Simulation summary

Calculations on a neutral In antisite on the Ga site (site 1 of 5) in Ga5InSb6 in P3m1 (48-atom supercell, referenced to the pure elements) with HSE (remark: doubtful: it includes the strain energy of another functional's geometry) yield an energy of formation of 0.14 eV.
Calculations on a neutral Br antisite on the Ge site in Cs2GeBr6 in Fm-3m (36-atom supercell, referenced to the pure elements) with GGA-PBEsol yield an energy of formation of 3.85 eV.
Calculations on a neutral vacant S site (site 3 of 3) in SnZrS3Se in Cm (36-atom supercell, referenced to the pure elements) with LDA (remark: doubtful: it includes the strain energy of another functional's geometry) yield an energy of formation of 0.87 eV.
Calculations on a neutral vacant Cu site (site 3 of 7) in ZnCu14Ge in Amm2 (48-atom supercell, referenced to the pure elements) with GGA-PBEsol yield an energy of formation of 1.17 eV.
With PET-OMat-S+D3(BJ) (machine-learned potential), we obtain for a neutral Se-on-Te antisite in CdZn2SeTe2 in C222 (24-atom cell, from the pure elements) an energy of formation of -0.41 eV.
With r²SCAN+D4, we obtain for a neutral Cd vacancy in MgCd2SSe2 in Immm (30-atom cell, from the pure elements) (remark: doubtful: it includes the strain energy of another functional's geometry) an energy of formation of 3.01 eV.
Calculations on a neutral C interstitial in ZnCu4Ca2Ge3 in P-4m2 (30-atom supercell, referenced to the pure elements) with HSE (remark: doubtful: it includes the strain energy of another functional's geometry) yield an energy of formation of 3.21 eV.
With OFR2, we obtain for a neutral Te-on-Sn antisite (next to 6 Se) in AgSn2TeSe3 in R-3m (28-atom cell, from the pure elements) (remark: doubtful: it includes the strain energy of another functional's geometry) an energy of formation of 1.32 eV.
With optPBE-vdW, we obtain for a neutral vacant Se site (site 4 of 5) in ordered ZnS0.375Se0.625 in R3m (48-atom supercell, referenced to the pure elements) (remark: doubtful: it includes the strain energy of another functional's geometry) an energy of formation of 2.96 eV.
With HSE, we obtain for a neutral vacant W site in Al2WTi3 in P4/mmm (24-atom supercell, referenced to the pure elements) (remark: doubtful: it includes the strain energy of another functional's geometry) an energy of formation of 2.71 eV.
With MS-B86bl, we obtain for a neutral H interstitial in Y2Mg3Si3N8 in Pm (32-atom supercell, referenced to the pure elements) (remark: doubtful: it includes the strain energy of another functional's geometry) an energy of formation of 0.86 eV.
Calculations on a neutral vacant Mg site (site 1 of 2) in ZnCd4Mg2Se7 in R3m (42-atom supercell, referenced to the pure elements) with GGA-PBEsol (remark: doubtful) yield an energy of formation of 4.88 eV.
With HSE, we obtain for a neutral vacant Pd site in GaPdMg in P-6m2 (36-atom supercell, referenced to the pure elements) (remark: doubtful: it includes the strain energy of another functional's geometry) an energy of formation of 2.40 eV.
Calculations on a neutral vacant Pd site (site 3 of 3) in Sn2CuPd5 in Pbam (32-atom supercell, referenced to the pure elements) with HSE (remark: doubtful: it includes the strain energy of another functional's geometry) yield an energy of formation of 1.60 eV.
Calculations on a neutral B interstitial in CuTa4Te4Se4 in I-4m2 (26-atom supercell, referenced to the pure elements) with GGA-PBEsol yield an energy of formation of 1.37 eV.
With GGA-PBEsol, we obtain for a neutral Sr vacancy in Sr2Pt3InGe4 in P-4m2 (30-atom cell, from the pure elements) an energy of formation of 3.75 eV.